{"formula": "GaAs (F-43m) with Be on 6.25% of the Ga sites (1.4×10²¹ cm⁻³)", "case": "periodic array of neutral dopants, at the undoped r2SCAN lattice, no spin-orbit coupling", "xc": "TASK on r²SCAN geometries", "remark": "not checked against measurements", "ratio of doped to pristine band group velocity at the Fermi level, with supercell folding corrected for": 0.98, "Bloch character of the unfolded band at the Fermi energy [%]": 98, "Be character of the band at the Fermi surface [%]": 1.3, "contribution of the replaced host atom to the band at the Fermi surface before doping [%]": 1.7}
{"formula": "S-site-doped 2H-MoS2 (P63/mmc) with an atomic ratio As/(S + As) of 1% (3.7×10²⁰ cm⁻³)", "case": "bulk layered crystal, periodic array of neutral dopants, at the undoped r2SCAN+rVV10 lattice, no spin-orbit coupling", "xc": "r²SCAN on r²SCAN+rVV10 geometries", "remark": "not checked against measurements", "ratio of doped to pristine band group velocity at the Fermi level, with supercell folding corrected for": 0.97, "Bloch character of the unfolded band at the Fermi energy [%]": 91, "As character of the band at the Fermi surface [%]": 2.1, "contribution of the replaced host atom to the band at the Fermi surface before doping [%]": 0.3}
{"formula": "P-4m2 Si3Ge with 2.5×10²⁰ Bi atoms/cm³ occupying 2.08% of the Ge positions", "case": "ordered alloy, periodic array of neutral dopants, at the undoped r2SCAN lattice, no spin-orbit coupling", "xc": "LAK on r²SCAN geometries", "remark": "not checked against measurements", "ratio of doped to pristine band group velocity at the Fermi level, with supercell folding corrected for": 1.01, "Bloch character of the unfolded band at the Fermi energy [%]": 81, "Bi character of the band at the Fermi surface [%]": 7.2, "contribution of the replaced host atom to the band at the Fermi surface before doping [%]": 0.9}
{"formula": "Sb-substituted SnO2 (P42/mnm, Sn-site dopant fraction x = 6.25%, N_Sb = 1.7×10²¹ cm⁻³)", "case": "periodic array of neutral dopants, at the undoped r2SCAN lattice, no spin-orbit coupling", "xc": "LAK on r²SCAN geometries", "remark": "not checked against measurements", "ratio of doped to pristine band group velocity at the Fermi level, with supercell folding corrected for": 1.01, "Bloch character of the unfolded band at the Fermi energy [%]": 90, "Sb character of the band at the Fermi surface [%]": 12, "contribution of the replaced host atom to the band at the Fermi surface before doping [%]": 3.4}
{"formula": "Si (Fd-3m) substitutionally doped with 1.5×10²¹ cm⁻³ Pb (3.12 at.%)", "case": "neutral dopants on a regular lattice, r2SCAN cell of the dopant-free crystal, SOC off", "xc": "TASK on r²SCAN geometries", "remark": "not checked against measurements", "doped-to-undoped conduction band velocity ratio at the filling level for one electron per dopant, corrected for supercell band folding": 1.02, "spectral weight of the unfolded conduction band at the level corresponding to one electron per dopant [%]": 95, "relative Pb weight in conduction-band states at the one-electron-per-dopant filling level [%]": 5.1, "fraction of the conduction band on the replaced host atom prior to doping, at the filling level for one electron per dopant [%]": 3.1}
{"formula": "R3m-phase InGaZnO4 doped on the Zn site at Al/(Al + Zn) = 11.1 at.% (1.4×10²¹ Al atoms/cm³)", "case": "crystal with Ga and Zn in separate layers, periodic array of neutral dopants, at the undoped r2SCAN lattice, no spin-orbit coupling", "xc": "LAK on r²SCAN geometries", "remark": "not checked against measurements", "ratio of doped to pristine band group velocity at the Fermi level, with supercell folding corrected for": 0.99, "Bloch character of the unfolded band at the Fermi energy [%]": 99, "Al character of the band at the Fermi surface [%]": 0.4, "contribution of the replaced host atom to the band at the Fermi surface before doping [%]": 0.9}
{"formula": "4H-SiC (P63mc) with N on 2.08% of the C sites (1.0×10²¹ cm⁻³)", "case": "periodic array of neutral dopants, site beside 4 Si (quasi-cubic), at the undoped r2SCAN lattice, site symmetry 3m, no spin-orbit coupling", "xc": "r2SCAN", "remark": "not checked against measurements; another form is close in energy, and other methods may prefer it", "ratio of doped to pristine band group velocity at the Fermi level, with supercell folding corrected for": 1.01, "Bloch character of the unfolded band at the Fermi energy [%]": 98, "N character of the band at the Fermi surface [%]": 3.2, "contribution of the replaced host atom to the band at the Fermi surface before doping [%]": 0.9}
{"formula": "InP (F-43m) with Si on 6.25% of the P sites (1.2×10²¹ cm⁻³)", "case": "periodic array of neutral dopants, at the undoped r2SCAN+rVV10 lattice, no spin-orbit coupling", "xc": "TASK on r²SCAN geometries", "remark": "not checked against measurements; the mass is rough, as the band is strongly mixed", "ratio of doped to pristine band group velocity at the Fermi level, with supercell folding corrected for": 1.03}
{"formula": "Ge (Fd-3m) with P on 3.12% of the Ge sites (1.4×10²¹ cm⁻³)", "case": "periodic array of neutral dopants, at the undoped r2SCAN lattice, no spin-orbit coupling, conduction band edge taken at L", "xc": "LAK on r²SCAN geometries", "remark": "not checked against measurements", "ratio of doped to pristine band group velocity at the Fermi level, with supercell folding corrected for": 0.98, "Bloch character of the unfolded band at the Fermi energy [%]": 87, "P character of the band at the Fermi surface [%]": 8.2, "contribution of the replaced host atom to the band at the Fermi surface before doping [%]": 3.1}
{"formula": "monoclinic β-Ga2O3 (C2/m) with 2.5% of the Ga atoms replaced by Al (9.5×10²⁰ cm⁻³)", "case": "periodic array of neutral dopants, site beside 6 O, at the undoped r2SCAN lattice, site symmetry m, no spin-orbit coupling", "xc": "LAK on r²SCAN geometries", "remark": "not checked against measurements; another form is close in energy, and other methods may prefer it", "doped-to-undoped conduction band velocity ratio at the filling level for one electron per dopant, corrected for supercell band folding": 0.99, "spectral weight of the unfolded conduction band at the level corresponding to one electron per dopant [%]": 100, "relative Al weight in conduction-band states at the one-electron-per-dopant filling level [%]": 0.4, "fraction of the conduction band on the replaced host atom prior to doping, at the filling level for one electron per dopant [%]": 1.3}
{"formula": "bulk SiGe (F-43m) in which 3.12% of the germanium sites are occupied by antimony (impurity density 7.3×10²⁰ cm⁻³)", "case": "ordered alloy, periodic array of neutral dopants, at the undoped r2SCAN lattice, no spin-orbit coupling", "xc": "r2SCAN", "remark": "not checked against measurements", "ratio of doped to pristine band group velocity at the Fermi level, with supercell folding corrected for": 1, "Bloch character of the unfolded band at the Fermi energy [%]": 94, "Sb character of the band at the Fermi surface [%]": 5.2, "contribution of the replaced host atom to the band at the Fermi surface before doping [%]": 1.6}
{"formula": "InP (F-43m) with Se on 3.7% of the P sites (7.3×10²⁰ cm⁻³)", "case": "periodic array of neutral dopants, at the undoped r2SCAN+rVV10 lattice, no spin-orbit coupling", "xc": "r2SCAN", "remark": "not checked against measurements", "ratio of doped to pristine band group velocity at the Fermi level, with supercell folding corrected for": 0.98, "Bloch character of the unfolded band at the Fermi energy [%]": 97, "Se character of the band at the Fermi surface [%]": 3.4, "contribution of the replaced host atom to the band at the Fermi surface before doping [%]": 1.4}
{"formula": "bulk GaAs (F-43m) in which 1.56% of the arsenic sites are occupied by bismuth (impurity density 3.4×10²⁰ cm⁻³)", "case": "periodic array of neutral dopants, at the undoped r2SCAN lattice, no spin-orbit coupling", "xc": "TASK on r²SCAN geometries", "remark": "not checked against measurements", "doped-to-undoped conduction band velocity ratio at the filling level for one electron per dopant, corrected for supercell band folding": 1, "spectral weight of the unfolded conduction band at the level corresponding to one electron per dopant [%]": 99, "relative Bi weight in conduction-band states at the one-electron-per-dopant filling level [%]": 0.3, "fraction of the conduction band on the replaced host atom prior to doping, at the filling level for one electron per dopant [%]": 0.6}
{"formula": "4H-SiC (P63mc) with Sb on 2.78% of the Si sites (1.3×10²¹ cm⁻³)", "case": "periodic array of neutral dopants, site beside 4 C (quasi-cubic), at the undoped r2SCAN lattice, site symmetry 3m, no spin-orbit coupling", "xc": "HSE06 on r²SCAN geometries", "remark": "not checked against measurements; another form is close in energy, and other methods may prefer it", "ratio of doped to pristine band group velocity at the Fermi level, with supercell folding corrected for": 1, "Bloch character of the unfolded band at the Fermi energy [%]": 98, "Sb character of the band at the Fermi surface [%]": 7.4, "contribution of the replaced host atom to the band at the Fermi surface before doping [%]": 1.9}
{"formula": "F-43m 3C-SiC with 1.56% As occupancy of the Si site (7.6×10²⁰ cm⁻³)", "case": "periodic array of neutral dopants, at the undoped r2SCAN lattice, no spin-orbit coupling", "xc": "r2SCAN", "remark": "not checked against measurements", "ratio of doped to pristine band group velocity at the Fermi level, with supercell folding corrected for": 0.99, "Bloch character of the unfolded band at the Fermi energy [%]": 99, "As character of the band at the Fermi surface [%]": 2.4, "contribution of the replaced host atom to the band at the Fermi surface before doping [%]": 1.1}
{"formula": "β-Ga2O3 (C2/m) with Br on 2.78% of the O sites (1.6×10²¹ cm⁻³)", "case": "periodic array of neutral dopants, site beside 3 Ga (1 of them tetrahedral), at the undoped r2SCAN lattice, no spin-orbit coupling", "xc": "HSE06 on r²SCAN geometries", "remark": "not checked against measurements; forms that distort the whole host were lower", "ratio of doped to pristine band group velocity at the Fermi level, with supercell folding corrected for": 1.03, "Bloch character of the unfolded band at the Fermi energy [%]": 93, "Br character of the band at the Fermi surface [%]": 1.5, "contribution of the replaced host atom to the band at the Fermi surface before doping [%]": 1.5}